An O atom (bonded to 4 Zn; 3.31 Å from the defect) at an O vacancy (charge 0; the missing O was bonded to 1 In and 3 Zn; nearest metals Zn at 1.5 Å, Zn at 2.0 Å, Zn at 2.4 Å, In at 2.5 Å and Zn at 3.1 Å) in a-In-Zn-O (cation ratio In:Zn = 1:5) was studied in DFT-r2SCAN (remark: such values missed their lab check; a learned potential made the glass), where its quadrupole coupling C_Q of ¹⁷O equals 2.68 MHz and its field-gradient asymmetry η equals 0.76.
Hf on Si's site near the interface of monoclinic HfO2(001) on amorphous SiO2 (a-SiO₂ side, 2.6 Å from interface 2, site with 4 O nearest neighbors) was studied in HISS (remark: one site in one model; shallow levels aren't counted; includes a wider rearrangement of the stack; its depth differs with its charge), where its stable charge with the Fermi level at the VBM of monoclinic HfO2 equals 2 e and its stable charge with the Fermi level at the CBM of monoclinic HfO2 equals 0.00 e.
A pair made of a F substitutional on C and a Si-on-C antisite defect in 4H-SiC (4H polytype, charge 0, spin 1/2, on the quasi-cubic site of C and the quasi-cubic site of C, about C1 symmetry, nucleus: Si with 2 C at 1.88 to 1.91 Å and 2 Si at 2.21 to 2.45 Å, 3.21 Å from the atom with the most spin) was studied in PBEsol on HSE06 geometries, where its net spin on the atom (in its Voronoi cell) equals 0.067 electrons.
Within RPBE on rescaled r2SCAN geometries, an interstitial Cl atom in MoN [Pnma] (energetically most favorable site, gaseous Cl₂ as the Cl reservoir) (remark: not checked against measurements; the defect's cell may have distorted, which slightly raises its energy; the small cell strains the interstitial, raising its energy) is found to have a solution energy (without zero-point energy) of 5.99 eV and a solution energy (with zero-point energy from r2SCAN) of 6.05 eV.
Within DFT-r2SCAN, a pair made of a C substitutional on O and a Ta substitutional on Hf in ferroelectric orthorhombic HfO₂ (charge +3, at a 3-fold site of O, C1 symmetry, local vibrational mode: the only one) (remark: its lab check passed, but had no case like this) is found to have an isotope shift of the harmonic wavenumber (¹³C in place of ¹²C at the defect's C) of -30.6 cm-1.
Within harmonic transition-state theory on RPBE//rev-vdW-DF2, the reaction SiH3N(CH3)2* → N(CH3)2* + SiH3* on Ni-terminated δ-Ni2Si(100) (axes b < a < c) precovered with 2.9 CH2CHCH2 per nm² (cell cross-section 1.05 nm^2) (remark: the barrier may be too high, as the path starts above the reactants' lowest state; the layer rearranges into a higher form than its reference, and a lower one may exist; may be too fast, as any rise to the separated fragments isn't counted) is found to have a log10 of the reaction probability per collision from the gas (300 °C, if the layer doesn't block it) of -21.4.
Within DFT-r2SCAN, a Hf substitutional on Rh in RhSi [Pnma] is found to have a Bader charge of Hf of 1.64 e, a magnetic moment of Hf of 0 μB, a relaxation volume of 9.9 Å³, a shortest Hf-Si distance of 2.62 Å and a shortest Hf-Rh distance of 2.78 Å.
Interstitial F at the perfect screw dislocation in GaAs [F4̄3m] (Burgers vector 1/2⟨110⟩, line along ⟨110⟩, core structure: glide set, reconstructed with a double period, one defect per 16.0 Å of line) was studied in dielectric-dependent r2SCAN hybrid on r2SCAN geometries (remark: the same calculation in r2SCAN missed its lab check in Si), where its binding energy to the dislocation (positive if they attract, Fermi level at mid-gap, charge +1 at the core and -1 in the bulk) equals 1.91 eV.
the aqueous conversion of [VO(C2H5O7P2)(OH)(H2O)2]²⁻ (distorted octahedral, doublet, ligand bound by 2 phosphoryl O, protonated at alcohol O and phosphoryl O) to [VO(C2H4O7P2)(H2O)2]²⁻ (trigonal bipyramidal, doublet, ligand bound by 2 phosphoryl O, protonated at alcohol O) (balanced by liquid water; ligand, in any protonation state: 1-hydroxyethane-1,1-diphosphonate) was studied in LC-ωPBE-D3(BJ)/SMD//B3LYP-D4 with no outer waters (remark: not checked against measurements), where its standard Gibbs energy change at 25 °C equals 9.4 kJ/mol.
A Ga atom (bonded to 4 O at 1.82 to 1.90 Å) (the 2nd highest in coupling of 4 such) in a-Ga-Zn-O (cation ratio Ga:Zn = 2:1) (pristine, quenched model 7) was studied in HSE06 on r2SCAN geometries (remark: such values missed their lab check; a learned potential made the glass), where its quadrupole coupling C_Q of ⁷¹Ga equals 15.8 MHz.
a 3C-SiC crystal (F-43m) with 1.5×10²¹ zinc atoms per cubic centimeter incorporated on 3.12% of its carbon sites (periodic charge-neutral doping, pristine r2SCAN lattice constants, SOC not included) was studied in HSE06 on r2SCAN geometries (remark: not checked against measurements; the valence band edge is ill-defined), where its computed mean energy of the minority-spin impurity band in the gap (above the valence band edge) equals 1.86 eV, its computed bottom of the minority-spin impurity band in the gap (above the valence band edge) equals 1.86 eV, its computed top of the minority-spin impurity band in the gap (above the valence band edge) equals 2.18 eV, its filling of the minority-spin impurity band in the gap equals 100 %, its share on Zn of the minority-spin impurity band in the gap equals 27 % and its share on Zn's neighbors of the minority-spin impurity band in the gap equals 32 %.
Ta dissolved in Nb₂N [P3̄1m] (chemical potentials bounded by the elemental phases or spontaneous vacancy formation, competing compounds not considered) was studied in DFT-r2SCAN (remark: not checked against measurements; a lower, disordered structure isn't counted; this route is in doubt), where its equilibrium activation energy of diffusion as an interstitial, from its most stable site (Nb-rich) equals 8.56 eV and its equilibrium activation energy of diffusion as an interstitial, from its most stable site (N-rich) equals 10.14 eV.